Simulation summary

HSE06 run on monoclinic lanthanum zinc hafnium arsenide LaZnHfAs3 [P21/m], neutral antisite Zn on the As sublattice (Zn(As)) (next to 1 Hf, 2 La and 3 Zn), cell size N_atoms = 24 finished: electronic DOS in a window of about ±0.4 eV centered on the Fermi energy = 0.208 states/eV per atom
r2SCAN+rVV10+SOC run on rhombohedral intermetallic TaMo6 [R-3], Zr-for-Ta substitution (Zr(Ta)), 1/5 substitution finished: electronic DOS in a window of about ±0.4 eV centered on the Fermi energy = 0.515 states/eV per atom
HSE06 run on monoclinic chromium titanium hafnium nitride CrTiHfN3 [Cm], Mn-for-Ti substitution (Mn(Ti)) (site 1 of 2), 1/6 substitution finished: electronic DOS in a window of about ±0.4 eV centered on the Fermi energy = 0.174 states/eV per atom, spin polarization near EF = -48.86 %, net magnetic moment of the simulation cell (spin only) = 17.19 μ_B, max. atomic spin moment ms = 3.886 μ_B
HSE06 run on Hf3Cu2Zn3 [P-62m] finished: electronic DOS in a window of about ±0.4 eV centered on the Fermi energy = 0.623 states/eV per atom
LDA run on orthorhombic Y4CSeS [Imma] finished: electronic DOS in a window of about ±0.4 eV centered on the Fermi energy = 0.586 states/eV per atom
LDA run on Ca2PdAl3 [P63/mmc] finished: electronic DOS in a window of about ±0.4 eV centered on the Fermi energy = 0.434 states/eV per atom
r2SCAN+D3(BJ)-ATM run on monoclinic TaWS3Se [Cm] finished: electronic DOS in a window of about ±0.4 eV centered on the Fermi energy = 0.447 states/eV per atom
HSE06 run on Mg2Pt6B [P4/mmm], neutral Pt interstitial, 36-atom cell finished: electronic DOS in a window of about ±0.4 eV centered on the Fermi energy = 0.351 states/eV per atom
HSE06 run on cubic magnesium platinum telluride MgPtTe [F-43m] finished: electronic DOS in a window of about ±0.4 eV centered on the Fermi energy = 0.109 states/eV per atom
HSE12s run on monoclinic La6CN2O3 [C2/m] finished: electronic DOS in a window of about ±0.4 eV centered on the Fermi energy = 0.206 states/eV per atom
r2SCAN run on tetragonal calcium nickel phosphide Ca2Ni3P4 [P-4m2], neutral Ni vacancy (V(Ni)) (site 3 of 3), cell size N_atoms = 36 finished: electronic DOS in a window of about ±0.4 eV centered on the Fermi energy = 0.476 states/eV per atom
HSE06 run on rhombohedral intermetallic BaPtGa2 [R-3m], Y-for-Ba substitution (Y(Ba)), 1/8 substitution finished: electronic DOS in a window of about ±0.4 eV centered on the Fermi energy = 0.544 states/eV per atom